{"compound": "ScGe2", "space_group": "Cmcm", "system": "+2% biaxial strain in the (001) plane", "method": "PET-OMat-S (machine-learned potential)", "lowest optical phonon at the zone centre (negative if imaginary) [cm⁻¹]": 77.35}